{"compound": "sinoite (Si2ON2)", "system": "Ag on the Si site", "method": "r2SCAN", "Ag–N nearest-neighbour bond length for charge -2 [angstrom]": 2.01, "displacement of Ag from the lattice site in charge state -2 [angstrom]": 0.54, "Ag–O nearest-neighbour bond length for charge -3 [angstrom]": 2.06, "displacement of Ag from the lattice site in charge state -3 [angstrom]": 0.77}
{"compound": "β-Si3N4", "system": "Ag on the Si site", "method": "HSE06", "Ag–N nearest-neighbour bond length for charge -2 [angstrom]": 2.04, "displacement of Ag from the lattice site in charge state -2 [angstrom]": 0.09, "Ag–N nearest-neighbour bond length for charge -3 [angstrom]": 2.06, "displacement of Ag from the lattice site in charge state -3 [angstrom]": 0.32}
{"compound": "wurtzite GaN", "space_group": "P63mc", "system": "Ag interstitial", "method": "DD-RSH-CAM", "remark": "this charge state isn't settled", "Ag–N nearest-neighbour bond length for charge +2 [angstrom]": 2.09}
{"compound": "ordered In0.125Al0.875N", "space_group": "Cm", "system": "Ag on the In site, ordered alloy", "method": "r2SCAN", "Ag–N nearest-neighbour bond length for charge +1 [angstrom]": 2.12, "displacement of Ag from the lattice site in charge state +1 [angstrom]": 0.00, "Ag–N nearest-neighbour bond length for charge 0 [angstrom]": 2.12, "displacement of Ag from the lattice site in charge state 0 [angstrom]": 0.06, "Ag–N nearest-neighbour bond length for charge -1 [angstrom]": 2.13, "displacement of Ag from the lattice site in charge state -1 [angstrom]": 0.07}